r²SCAN+rVV10 gives hexagonal CdSe(0001)A/tetragonal PbTiO3(100) a W_sep of 0.78 J/m2, a shortest nearest-neighbour distance across the interface of 2.36 Å and an interface dipole Δ of 0.46 eV.

r²SCAN+rVV10 gives P63/mmc NiAs(10-10) on P4/nmm LaCuOSe(100) (remark: this method failed a lab check: work of separation) a W_sep of 0.69 J/m2.

r²SCAN+rVV10 predicts that Bi(0001) on top of Si2N2O(110) (remark: this method failed its lab check) has a W_sep of 0.55 J/m2, an effective work of adhesion min(W_sep, 2γ_metal) of 0.55 J/m2 and a contact angle of 39 °.

r²SCAN+rVV10 gives MoSi2(001)/Bi2O2Se(103) (remark: this method failed a lab check: work of separation) a W_sep of 1.79 J/m2.

r²SCAN+rVV10 gives NbIr3(100)/Ba2SnO4(001) (remark: this method failed a lab check: work of separation) a W_sep of 1.32 J/m2.

r²SCAN+rVV10 gives Sr(10-10)/CuGaO2(01-12) (remark: this method failed a lab check: work of separation) a W_sep of 1.24 J/m2.

r²SCAN+rVV10 gives Fe(110) on top of Mo2C(110) a W_sep of 4.02 J/m2, an effective work of adhesion min(W_sep, 2γ_metal) of 4.02 J/m2, a contact angle of 65 ° and an interlayer distance at the interface of 1.56 Å.

r²SCAN+rVV10 gives BaO(100)/WSe2(0001) a W_sep of 0.41 J/m2, a shortest nearest-neighbour distance across the interface of 3.55 Å and an interface dipole Δ of -0.72 eV.

r²SCAN+rVV10 gives R-3m BaGeF6(11-20) on P-3m1 Ge2As2Te5(0001) a W_sep of 0.22 J/m2, a shortest nearest-neighbour distance across the interface of 3.05 Å and an interface dipole Δ of 0.10 eV.

r²SCAN+rVV10 predicts that Ta(110) on top of WSi2(101) (remark: this method failed its lab check) has a W_sep of 4.32 J/m2, an effective work of adhesion min(W_sep, 2γ_metal) of 4.32 J/m2 and a contact angle of 59 °.

r²SCAN+rVV10 predicts that Na3P(0001)/SrO2(001) has a W_sep of 0.35 J/m2, a shortest nearest-neighbour distance across the interface of 2.26 Å and an interface dipole Δ of -0.06 eV.

r²SCAN+rVV10 predicts that hexagonal MoS2(0001)/La2SiO5(010) has a W_sep of 0.37 J/m2, a shortest nearest-neighbour distance across the interface of 2.62 Å and an interface dipole Δ of 0.18 eV.

r²SCAN+rVV10 predicts that Mo(110) on top of SnO2(110) (remark: this method failed a lab check: a work of adhesion's change between two substrates) has a W_sep of 2.64 J/m2, an effective work of adhesion min(W_sep, 2γ_metal) of 2.64 J/m2 and a contact angle of 102 °.

r²SCAN+rVV10 gives CoGa(110)/Cu2ZnSiTe4(001) (remark: this method failed a lab check: work of separation) a W_sep of 1.28 J/m2.

r²SCAN+rVV10 predicts that Pd(111) on top of LaPO4(010) (remark: this method failed a lab check: a work of adhesion's change between two substrates) has a W_sep of 0.72 J/m2, an effective work of adhesion min(W_sep, 2γ_metal) of 0.72 J/m2 and a contact angle of 128 °.

r²SCAN+rVV10 gives ScSe(100)/Au(100) a W_sep of 1.77 J/m2, a shortest nearest-neighbour distance across the interface of 2.63 Å and a contact potential difference of -2.14 eV.

r²SCAN+rVV10 predicts that Cu3Au(111) on top of IrO2(101) has a W_sep of 2.27 J/m2, an effective work of adhesion min(W_sep, 2γ_metal) of 2.27 J/m2, a contact angle of 67 ° and an interlayer distance at the interface of 1.79 Å.

r²SCAN+rVV10 predicts that ScPd3(100)/monoclinic ZrO2(111) (remark: this method failed a lab check: work of separation) has a W_sep of 1.70 J/m2.

r²SCAN+rVV10 gives Ru(0001) on top of WSi2(001) (remark: this method failed its lab check) a W_sep of 4.85 J/m2, an effective work of adhesion min(W_sep, 2γ_metal) of 4.85 J/m2 and a contact angle of 60 °.

r²SCAN+rVV10 gives Ag3PS4(010)/Tm2O2S(0001) a W_sep of 0.60 J/m2, a shortest nearest-neighbour distance across the interface of 2.37 Å and an interface dipole Δ of 0.78 eV.

r²SCAN+rVV10 gives NdGa2(10-12)/TiGa3(001) a W_sep of 2.18 J/m2, a shortest nearest-neighbour distance across the interface of 2.47 Å and a contact potential difference of 0.01 eV.

r²SCAN+rVV10 gives tetragonal YSi2(001)/Ge3N4(10-10) (remark: this method failed a lab check: work of separation) a W_sep of 2.48 J/m2.

r²SCAN+rVV10 predicts that RbF(100)/KNdS2(10-14) has a W_sep of 0.33 J/m2, a shortest nearest-neighbour distance across the interface of 2.30 Å and an interface dipole Δ of -2.15 eV.

r²SCAN+rVV10 predicts that Ir(111) on top of ReB2(10−10) has a W_sep of 5.01 J/m2, an effective work of adhesion min(W_sep, 2γ_metal) of 5.01 J/m2, a contact angle of 44 ° and an interlayer distance at the interface of 1.97 Å.

r²SCAN+rVV10 predicts that PbS(100)/MgO(100) has a W_sep of 0.51 J/m2, a shortest nearest-neighbour distance across the interface of 2.97 Å and an interface dipole Δ of -0.20 eV.

r²SCAN+rVV10 predicts that Ni(111) on top of α-silicon nitride-structured Si3N4(0001) (remark: this method failed its lab check) has a W_sep of 2.60 J/m2, an effective work of adhesion min(W_sep, 2γ_metal) of 2.60 J/m2 and a contact angle of 87 °.

r²SCAN+rVV10 gives MnSb(10-10)/BiOBr(001) (remark: this method failed a lab check: work of separation) a W_sep of 0.25 J/m2.

r²SCAN+rVV10 gives Cm ScAl3N4(010) [wurtzite (11-20)] on R-3c Ga2O3(01-12) a W_sep of 3.38 J/m2, a shortest nearest-neighbour distance across the interface of 1.82 Å and an interface dipole Δ of -0.99 eV.

r²SCAN+rVV10 predicts that In(110)/cubic LaAlO3(100) (remark: this method failed a lab check: work of separation) has a W_sep of 0.92 J/m2.

r²SCAN+rVV10 predicts that Ag(111) on top of ZnO(11−20) (remark: this method failed a lab check: a work of adhesion's change between two substrates) has a W_sep of 1.09 J/m2, an effective work of adhesion min(W_sep, 2γ_metal) of 1.09 J/m2 and a contact angle of 97 °.

r²SCAN+rVV10 gives CuInSe2(110)/InGaP2(112) [zincblende (110)], fit 2 a W_sep of 1.44 J/m2, a smallest atom-to-atom distance between the two slabs of 2.21 Å and an interface dipole Δ of 0.09 eV.

r²SCAN+rVV10 predicts that SrTiO3(110)/rhombohedral BaTiO3(11-20) has a W_sep of 2.85 J/m2, a shortest nearest-neighbour distance across the interface of 2.05 Å and an interface dipole Δ of 0.01 eV.